Computed values

Task: estimate the HSE06+D3 result for CSe2 (space group Pa-3, No. 205).
Answer: theoretical density 2.726 g/cm³, nearest-neighbor distance averaged over all atoms 1.687 angstrom, lattice parameter along the a axis 7.453 angstrom and closest interatomic contact involving carbon 1.687 angstrom

Task: estimate the DFT-PBEsol result for Zr5HfSe6 (space group P-62m, No. 189).
Answer: calculated E_gap 0.00 eV